formula	system	method	remark	result
SiO<sub>2</sub>(0001) (α-quartz, bare, siloxane termination)	reaction SiH2(NEt2)2 → SiH2(NEt2)* + NEt2* (dissociative adsorption), 1.44 nm² cell	r2SCAN+rVV10	one edge is a state of the slab's back	calculated energy gap of the unreacted thin slab including surface states 6.52 eV
hydroxylated α-Al<sub>2</sub>O<sub>3</sub>(1-102) (4.1 nm⁻² terminal OH, 4.1 nm⁻² bridging OH)	etch step *Al + *OH + HF(g) + H2O(g) → *Al-F + H2O(g) + H2O(g) (HF turning OH into H2O, with H2O as the proton's relay), 1.22 nm² cell	HSE06-D3(BJ)//r2SCAN+rVV10	-	calculated E<sub>gap</sub> (thin slab, incl. surface states, before reaction) 6.15 eV; vacuum-aligned HOMO level of the starting slab -7.38 eV; slab LUMO energy vs. vacuum before the reaction step -1.23 eV; calculated HOMO–LUMO gap of the thin slab after the step (including surface states, any gaseous product removed) 6.17 eV; top of the slab's occupied states relative to vacuum at the end of the step, with any evolved gas removed -7.65 eV; E<sub>LUMO</sub> − E<sub>vac</sub> of the slab (after the step, any gaseous product desorbed) -1.48 eV
I-terminated Ge(100)-(2×1) (one I per dimer atom)	etch step (*Ge)2(*GeI)GeI + F2(g) → (*Ge)2GeIF + *GeIF (F2 breaking the Ge-Ge dimer bond), 1.28 nm² cell	r2SCAN+rVV10	its k-points omit Γ, so the gap may be too wide	calculated E<sub>gap</sub> (thin slab, incl. surface states, before reaction) 1.13 eV; calculated HOMO–LUMO gap of the thin slab after the step (including surface states, any gaseous product removed) 1.04 eV
otherwise clean Si(001)-2×1, with its top layer of Ge	reaction SbH* → Sb* + H* (decomposition of an adsorbed fragment; the group's H moves to a surface Ge atom that is bonded to its site) bridging neighbouring atoms of two dimers in one row (Ge and Ge), 2.36 nm² cell	r2SCAN+rVV10	a state with two lone dangling bonds may have a lower, spin-polarized form; its k-points omit Γ, so the gap may be too wide	calculated energy gap of the thin slab including surface states with the products bound to the surface 0.57 eV
amorphous Si<sub>3</sub>N<sub>4</sub> with 4.3 × 10¹⁴ F/cm² and 4.3 × 10¹⁴ NH/cm²	etch step (*N)SiF3 + HF(g) + H2O(g) → *NH + H2O(g) + SiF4(g) (HF breaking the last Si-N back bond, with H2O as the proton's relay; once the site has reacted with 2 HF), at the Si that starts bonded to F at 1.57, F at 1.57, F at 1.58 and N at 1.68 Å, whose 1.68 Å bond breaks, 1.16 nm² cell	HSE06-D3(BJ)//r2SCAN+rVV10	its edge-sharing tetrahedra may be unusually reactive; one patch of a glass that a learned potential made; one site of one small amorphous model; the reference surface relaxed to a lower form; the surface is metastable, as it has a lower form	calculated HOMO–LUMO gap of the thin slab after the step (including surface states, any gaseous product removed) 5.07 eV; top of the slab's occupied states relative to vacuum at the end of the step, with any evolved gas removed -6.39 eV; E<sub>LUMO</sub> − E<sub>vac</sub> of the slab (after the step, any gaseous product desorbed) -1.33 eV
fluorinated wurtzite ZnO(10-10), with 11.9 F per nm²	etch step *ZnF + *O + HF(g) + HF(g) → *ZnF-F + *O-H + HF(g), where F is shared with Zn and Zn (HF splitting its H-F bond over ZnF and O, with a second HF as the proton's relay), at a site with one Zn that starts bonded to O at 1.88, O at 1.93, O at 1.99 and F at 2.05 Å, 1.34 nm² cell	HSE06-D3(BJ)//r2SCAN+rVV10	the saddle covers only a later part of the step; the saddle may be that of another motion; the surface is metastable, as it has a lower form	calculated HOMO–LUMO gap of the thin slab at the transition state, including surface states 2.98 eV
H-terminated Si(100)-(2×1) (one H per dimer atom)	etch step (*Si)2(*SiH)Si• + CF3I(g) → (*Si)2(*SiH)SiI + CF3(g) (the dangling bond taking I from CF3I), 1.18 nm² cell	r2SCAN+rVV10	for a side route, as the step probably has no barrier; its k-points omit Γ, so the gap may be too wide	calculated HOMO–LUMO gap of the thin slab at the transition state, including surface states 0.69 eV
AlN(10-10), with one NH2 on each top Al and one H on each top N	reaction N-H* + AlH3(NMe3) → N-AlH2(NMe3)* + H2 (first ligand exchange), 0.93 nm² cell	HSE06-D3(BJ)//r2SCAN+rVV10	-	calculated energy gap of the unreacted thin slab including surface states 4.89 eV; vacuum-referenced highest occupied level of the unreacted slab -5.95 eV; energy of the slab's lowest unoccupied state relative to the vacuum level before reaction -1.06 eV